DFT results

We ran PBE on a neutral hafnium vacancy defect in C11b HfPd2 (in-plane strain: +2.4% biaxial, plane: (001), cell size: 27 atoms, μ_Pd at the Pd-rich limit) and found that its formation energy is 2.0 eV.
We ran GFN1-xTB (tight binding) on a neutral S vacancy (site 4 of 7) in NbW3S7Se [P3m1] (36-atom cell) and found that its density of states within about 0.4 eV of the Fermi level is 0.293 states/eV per atom.
When HfZr2TiN2 [Amm2, #38] is calculated with PBEsol, the volume is 15 Å³ per atom.
When the (110) surface plane of vacancy-ordered double perovskite cesium hexachlorotungstate(IV) (14.3 Å thin film) is calculated with r²SCAN, the density of states within about 0.2 eV of the Fermi level is 1.540 states/eV per atom.
In experiments on SiO2 (amorphous), the mean surface energy is 0.26 J/m² (296 K, total surface energy, anhydrous, heat of solution). When the (001) surface plane of stishovite (silicon(IV) oxide) (8.1 Å thin film) is calculated with SevenNet-l3i5 (machine-learned potential), the surface energy is 2.4 J/m².
We ran r²SCAN+rVV10+SOC on the (110) surface plane of NaAuPb [Fmmm, #69] (9.8 Å thin film) and found that its work function is 3.4 eV.
We ran PBE on a neutral magnesium vacancy defect in MgRuN2 [R3m, #160] (28-atom simulation cell) and found that its density of states within about 0.4 eV of the Fermi level is 0.555 states/eV per atom.
We ran revPBE on the (100) surface of NaLiAsPN4 [I-4] (4.9 Å film) (remark: doubtful: it includes the strain energy of another functional's geometry) and found that its surface energy is 1.0 J/m².
When the (110) surface plane of L10 PdNi (9.4 Å thin film) is calculated with RPBE, the surface energy is 1.5 J/m².
When a neutral gallium vacancy defect (site 4 of 5) in InGa5P6 [P1, #1] (24-site supercell, all Δμ = 0 relative to the elemental phases) is calculated with rSCAN (remark: doubtful: it includes the strain energy of another functional's geometry), the formation energy is 4.7 eV.
We ran PBEsol on substitutional aluminum on the silicon site in B20 cobalt monosilicide [P213, #198] (25% Al doping) and found that its theoretical gap between filled and empty levels is 0.000 eV.
We ran PBE on PtPdSe2S2 [P21/c, #14] and found that its electron effective mass is 0.62 electron masses.
When a (11-20)-oriented slab of Ga3Al2Sb5 (approx. thickness: 9 Å, orientation: {110} (parent cubic basis), substitution: As for outermost Sb) is calculated with PBE, the ionization energy is 4.8 eV.
When substitutional arsenic on the carbon site (site 5 of 5) in TaSi4C5 [P3m1, #156] (sublattice concentration 1/20) is calculated with PET-OMAD-S (machine-learned potential), the substitution energy is 2.6 eV.
When germanium(IV) selenide [Fdd2, #43] is calculated with PBE, the volume is 34 Å³ per atom.
We ran PBEsol on a (001)-oriented slab of cerium monotelluride (about 12 Å thick, with phosphorus in place of the outermost tellurium) and found that its magnetic moment is 0.5 μB per atom.